Calculated properties

ωB97M-V//r²SCAN+rVV10 run on SiHCl3 adsorbed on α-cristobalite SiO2(101) with 4.9 single silanols per nm², coverage 0.61 per nm², intact (remark: the same calculation in r2SCAN+rVV10 missed its lab check) finished: adsorption energy (negative if bound) = -0.46 eV